Simulation summary

When the reaction Ru(hfac)2(CO)2* → Ru(hfac)2(CO)* + CO* on Ru(0001) precovered with 13.2 Al per nm² (1.59 nm² cell, hfac: hexafluoroacetylacetonate) is calculated with rev-vdW-DF2 (remark: this method missed its lab check on clean surfaces' barriers; the surface itself rearranges; the search may have missed a lower arrangement of the layer), the transition-state energy relative to the gas-phase reactant is -2.42 eV.